Computed values

With PBEsol on HSE06 geometries, we obtain for substitutional iridium (IrSi) in diamond cubic elemental silicon in Fd$\bar{3}$m (charge 0, spin 1/2, about C3v symmetry, nucleus: Si with 4 Si at 2.36 Å, 7.79 Å from the atom with the most spin, mean of 3 alike) (remark: rough, as it's sensitive to the k-mesh; the isotropic part lacks core polarization) a Fermi-contact hyperfine coupling a for silicon-29 of -0.72 MHz and an anisotropic ²⁹Si hyperfine constant b (A∥ = a + 2b) of -1.04 MHz.
With r²SCAN on HSE06 geometries, we obtain for zinc replacing silicon (ZnSi) in beta-trisilicon tetranitride (charge -1, spin 1/2, about Cs symmetry, nucleus: Si with 4 N at 1.73 to 1.74 Å, 3.34 Å from the atom with the most spin, mean of 2 alike) (remark: the isotropic part lacks core polarization) a Fermi-contact hyperfine coupling a for silicon-29 of 3.18 MHz and an anisotropic ²⁹Si hyperfine constant b (A∥ = a + 2b) of -0.59 MHz.
Calculations on a carbon–tin defect pair (CSi–SnSi) in α-quartz silicon dioxide (charge +1, spin 1/2, about C1 symmetry, nucleus: Si with 4 O at 1.61 to 1.62 Å, 3.44 Å from the atom with the most spin) with PBEsol on HSE06 geometries (remark: the isotropic part lacks core polarization) yield a Fermi-contact hyperfine coupling a for silicon-29 of 3.03 MHz and an anisotropic ²⁹Si hyperfine constant b (A∥ = a + 2b) of -0.65 MHz.
Calculations on interstitial titanium ($\mathrm{Ti_{i}}$) in 4H-carborundum (4H polytype, charge 0, spin 1, about Cs symmetry, nucleus: Si with 4 C at 1.79 to 1.99 Å and 1 Ti at 2.22 Å, 2.22 Å from the atom with the most spin, mean of 2 alike) with PBEsol on HSE06 geometries (remark: the ground state is unsure; the isotropic part lacks core polarization) yield a Fermi-contact hyperfine coupling a for silicon-29 of -11.6 MHz and an anisotropic ²⁹Si hyperfine constant b (A∥ = a + 2b) of -2.11 MHz.
With DD-PBE0 on HSE06 geometries, we obtain for interstitial Si in zinc-blende SiGe in F-43m (an ordered alloy, charge -1, spin 1/2, about C1 symmetry, nucleus: Si with 4 Ge at 2.40 to 2.41 Å, 2.96 Å from the atom with the most spin, mean of 2 alike) (remark: the state is in doubt; probably depends on the cell's size; the isotropic part lacks core polarization) a Fermi-contact hyperfine coupling a for silicon-29 of -89.3 MHz and an anisotropic ²⁹Si hyperfine constant b (A∥ = a + 2b) of -2.00 MHz.
Calculations on antisite oxygen on the nitrogen sublattice (ON) in sinoite (disilicon dinitride oxide) (charge -2, spin 1/2, about C1 symmetry, nucleus: Si with 2 O at 1.66 to 1.78 Å and 2 N at 1.80 to 1.82 Å, with the most spin) with r²SCAN on HSE06 geometries (remark: this charge is never the stable one; the isotropic part lacks core polarization) yield a Fermi-contact hyperfine coupling a for silicon-29 of -546 MHz and an anisotropic ²⁹Si hyperfine constant b (A∥ = a + 2b) of -28.9 MHz.